Computed values

compound & case & functional & remark & ⁷¹Ga quadrupolar coupling constant C_Q [MHz] \\
\hline
InGaZnO$_4$ (amorphous, quench rate = 3 K/ps) & Ga atom (bonded to 4 O; 2.71 Å from the defect) at interstitial H (charge -1; as H on metal; nearest metals In at 1.9 Å, In at 2.0 Å, Ga at 2.7 Å, Ga at 2.8 Å and Zn at 3.0 Å) & LAK on r2SCAN geometries & such values missed their lab check; a learned potential made the glass; usually not the lowest form at this charge & -8.1 \\